Computed values

Formula, Space group, System, Theory, Remark, Surface energy [J m⁻²]
Ca5Pd4Ag, P4/mmm, "(101) surface, 10.3 Å film", HSE06, doubtful: it includes the strain energy of another functional's geometry, 1.09
(010)-oriented triclinic intermetallic Ti₂TaNb₃ surface, "P1̄, no. 2", 10.7 Å thick film, r2SCAN, -, 2.36
orthorhombic cadmium selenide (CdSe), "Pmmn, no. 59", "(100) facet, 4.3 Å thick film", r²SCAN+SOC, doubtful: it includes the strain energy of another functional's geometry, 0.28
La2OSe2, Cmc21, "(110) surface, 8.0 Å film", r2SCAN, -, 0.80
(001)-oriented tetragonal intermetallic Mg₈Bi surface, "I4/mmm, no. 139", 8.9 Å thick film, HSE06, doubtful: it includes the strain energy of another functional's geometry, 0.66
tetragonal Tl₂ZnSnSe₄ (thallium zinc tin selenide), "I4̄2m, no. 121", "(100) facet, 12.0 Å thick film", BEEF-vdW, doubtful: it includes the strain energy of another functional's geometry, 0.22
(112̄0)-oriented trigonal intermetallic RuCo₂Ag surface, "P3m1, no. 156", 3.9 Å thick film, LDA, doubtful: it includes the strain energy of another functional's geometry, 2.78
Zn2SeTe, I-42d, "(110) surface, 6.2 Å film", N12-SX, doubtful: it includes the strain energy of another functional's geometry, 0.31